HSE06-D3(BJ)//r2SCAN+rVV10 run on a-HfO2 (6.7 OH/nm²), tetrakis(ethylmethylamido)hafnium adsorbed on a full inhibitor layer of butanethiol (bound by BuSH + OH* → C4H9S* + H2O; 3.3 per nm²), 1.19 nm² of surface per supercell (remark: not checked against measurements; one patch of a glass that a learned potential made) finished: adsorption energy for molecular (undissociated) adsorption, negative if favourable = -0.90 eV
r2SCAN+rVV10 run on bare Mo(110), MoCl5 adsorbed on a full inhibitor layer of pyrrole (bound by pyrrole → C4H4N* + ½ H2; 4.6 per nm²), less one molecule per cell,, 1.54 nm² cell (remark: not checked against measurements; the inhibitors move aside, over an unknown barrier) finished: adsorption energy for molecular (undissociated) adsorption, negative if favourable = -3.67 eV
rev-vdW-DF2//r2SCAN+rVV10 run on a-SiO2 (4.1 OH/nm²), H2 adsorbed on a full inhibitor layer of butylphosphonic acid (bound by BuPO3H2 + OH* → PC4H10O3* + H2O; 3.4 per nm²), 1.45 nm² of surface per supercell (remark: r2SCAN+rVV10 missed its lab check on layers' densities and losses; one patch of a glass that a learned potential made; the slab has a lower form) finished: adsorption energy for molecular (undissociated) adsorption, negative if favourable = -0.11 eV
optB88-vdW//r2SCAN+rVV10 run on bare copper(111), bis(ethylcyclopentadienyl)ruthenium adsorbed on a full inhibitor layer of butylamine (bound by BuNH2 → C4H10N* + ½ H2; 6.1 per nm²), less one molecule per cell,, 1.48 nm² of surface per supercell (remark: not checked against measurements) finished: adsorption energy for molecular (undissociated) adsorption, negative if favourable = -1.02 eV
rev-vdW-DF2//r2SCAN+rVV10 run on a-Al2O3 (7.2 OH/nm²), WF6 adsorbed on a full inhibitor layer of aniline (bound by aniline + OH* → C6H6N* + H2O; 4.5 per nm²), 1.11 nm² of surface per supercell (remark: not checked against measurements; one patch of a glass that a learned potential made; the slab has a lower form) finished: adsorption energy for molecular (undissociated) adsorption, negative if favourable = -0.26 eV
ωB97M-V//r2SCAN+rVV10 run on a-Si3N4 with 4.3 NH2/nm² and 4.3 NH/nm², bis(tert-butylimido)bis(dimethylamido)molybdenum adsorbed on a full inhibitor layer of acetylacetone (enol) (bound by Hacac + NH2* → C5H7O2* + NH3; 3.4 per nm²), less one molecule per cell,, 1.16 nm² of surface per supercell (remark: not checked against measurements; crowded by its periodic images; one patch of a glass that a learned potential made; the slab has a lower form) finished: adsorption energy for molecular (undissociated) adsorption, negative if favourable = -1.00 eV
r2SCAN+rVV10 run on bare tungsten(110), MoOCl4 adsorbed on a full inhibitor layer of trimethoxy(propyl)silane (bound by Si(nPr)(OMe)3 → SiC5H13O2* + CH2O* + ½ H2; 2.0 per nm²), 1.48 nm² of surface per supercell (remark: not checked against measurements; the adsorbed precursor is ionized, so this holds only at about one per cell) finished: adsorption energy for molecular (undissociated) adsorption, negative if favourable = -2.86 eV
r2SCAN+rVV10 run on bare ruthenium(0001), acetone adsorbed, 1.01 nm² of surface per supercell finished: adsorption energy for molecular (undissociated) adsorption, negative if favourable = -1.29 eV
optB88-vdW//r2SCAN+rVV10 run on bare TiN(100) surface, bis(ethylbenzene)molybdenum adsorbed on a full inhibitor layer of acetylacetone (enol) (bound by Hacac → C5H7O2* + ½ H2; 3.4 per nm²), 1.78 nm² of surface per supercell (remark: not checked against measurements) finished: adsorption energy for molecular (undissociated) adsorption, negative if favourable = -0.89 eV
r2SCAN+rVV10 run on bare Pt(111), tricarbonyl(cycloheptatriene)molybdenum adsorbed, 1.07 nm² cell (remark: a lower, reacted state exists; crowded by its periodic images; its electronic state is in doubt; the adsorbed molecule has a nearly broken bond) finished: adsorption energy for molecular (undissociated) adsorption, negative if favourable = -4.40 eV
optB88-vdW//r2SCAN+rVV10 run on (0001) surface of wurtzite CoO bearing 5.7 bridging OH groups per square nanometre, representing cobalt native oxide, tetrakis(dimethylamido)hafnium adsorbed on a full inhibitor layer of butanethiol (bound by BuSH + OH* → C4H9S* + H2O; 5.7 per nm²), 1.40 nm² of surface per supercell (remark: not checked against measurements; this method nearly closes the oxide's gap) finished: adsorption energy for molecular (undissociated) adsorption, negative if favourable = -0.78 eV
rev-vdW-DF2//r2SCAN+rVV10 run on amorphous Ta2O5 with 4.7 OH per nm², H2O adsorbed on a full inhibitor layer of bis(dimethylamino)dimethylsilane (bound by SiMe2(NMe2)2 + H* → SiC4H12N* + C2H7N; 3.1 per nm²), 1.27 nm² cell (remark: r2SCAN+rVV10 missed its lab check on layers' densities and losses; one patch of a glass that a learned potential made; the slab has a lower form) finished: adsorption energy for molecular (undissociated) adsorption, negative if favourable = -0.58 eV
HSE06-D3(BJ)//r2SCAN+rVV10 run on hydroxylated m-ZrO2(-111) slab carrying 4.5 bridging OH per nm², bis(ethylcyclopentadienyl)ruthenium adsorbed on a full inhibitor layer of trimethoxy(propyl)silane (bound by Si(nPr)(OMe)3 + H* → SiC5H13O2* + CH4O; 2.3 per nm²), less one molecule per cell,, 1.33 nm² of surface per supercell (remark: not checked against measurements) finished: adsorption energy for molecular (undissociated) adsorption, negative if favourable = -1.37 eV
HSE06-D3(BJ)//r2SCAN+rVV10 run on W native oxide, modeled as a-WO3 with 4.1 OH/nm², MoO2Br2 adsorbed, 1.46 nm² of surface per supercell (remark: not checked against measurements; one patch of a glass that a learned potential made) finished: adsorption energy for molecular (undissociated) adsorption, negative if favourable = -0.73 eV
rev-vdW-DF2//r2SCAN+rVV10 run on bare TiSi2 (C54) (001), MoCl5 adsorbed on a full inhibitor layer of pyridine (bound by pyridine → C5H4N* + H*; 3.8 per nm²), 1.57 nm² of surface per supercell (remark: not checked against measurements; the slab has a lower form) finished: adsorption energy for molecular (undissociated) adsorption, negative if favourable = -2.24 eV
HSE06-D3(BJ)//r2SCAN+rVV10 run on a-TiO2 (4.1 OH/nm²), HfCl4 adsorbed on a full inhibitor layer of butanethiol (bound by BuSH + OH* → C4H9S* + H2O; 2.7 per nm²), less one molecule per cell,, 1.46 nm² of surface per supercell (remark: not checked against measurements; one patch of a glass that a learned potential made) finished: adsorption energy for molecular (undissociated) adsorption, negative if favourable = -2.26 eV
rev-vdW-DF2//r2SCAN+rVV10 run on Cu2O(100) with 5.6 bridging OH per nm² (a model of copper's native oxide), bis(cyclopentadienyl)dihydridomolybdenum adsorbed, 1.43 nm² cell (remark: not checked against measurements) finished: adsorption energy for molecular (undissociated) adsorption, negative if favourable = -0.86 eV